Ru (0001), bare, reaction HfCl4 → HfCl3* + Cl* at a full inhibitor layer of 1-hexene (bound by BuCHCH2 → C6H11* + ½ H2; 4.4 per nm²), less one molecule per cell,, 1.57 nm² cell; r2SCAN+rVV10 (remark: not checked against measurements; the inhibitors move aside, over an unknown barrier; the top may be a constrained point on the way into the layer); TS energy relative to separated reactants: -0.27 eV; inhibitor-induced shift in transition-state energy (inhibited minus uninhibited surface, each at its best site): 2.55 eV
amorphous HfO2 with 6.7 OH per 100 Å² of surface, reaction HfCl4 → HfCl3* + Cl* at a full inhibitor layer of butyl(dimethylamino)dimethylsilane (bound by SiMe2(nBu)(NMe2) + H* → SiC6H15* + C2H7N; 2.5 per nm²), 1.19 nm² cell; ωB97M-V//r2SCAN+rVV10 (remark: not checked against measurements; one patch of a glass that a learned potential made; the top may be a constrained point on the way into the layer; the top of the way in, as none of the reaction's own was located); TS energy relative to separated reactants: 0.65 eV; inhibitor-induced shift in transition-state energy (inhibited minus uninhibited surface, each at its best site): 3.20 eV
W (110), bare, reaction Hf(NEtMe)4 → C12H31HfN4* + H* (by C-H scission; Hf(NEtMe)4 = tetrakis(ethylmethylamido)hafnium) at a full inhibitor layer of butanethiol (bound by BuSH → C4H9S* + ½ H2; 6.1 per nm²), less one molecule per cell,, 1.48 nm² cell; optB88-vdW//r2SCAN+rVV10 (remark: not checked against measurements; a higher saddle may lie on the way; the reference layer relaxed to a lower form); TS energy relative to separated reactants: 1.56 eV; activation energy from the adsorbed state: 2.53 eV; inhibitor-induced shift in transition-state energy (inhibited minus uninhibited surface, each at its best site): 4.29 eV
Cu (111), bare, reaction Ru(EtCp)2 → Ru(EtCp)* + EtCp* (Ru(EtCp)2 = bis(ethylcyclopentadienyl)ruthenium) at a full inhibitor layer of 1,2,4-triazole (bound by triazole → C2H2N3* + ½ H2; 5.4 per nm²), 1.48 nm² cell; rev-vdW-DF2//r2SCAN+rVV10 (remark: not checked against measurements; a lower path may exist; from a constrained structure, not a true saddle; the inhibitors move aside, over an unknown barrier); TS energy relative to separated reactants: 5.25 eV; activation energy from the adsorbed state: 6.03 eV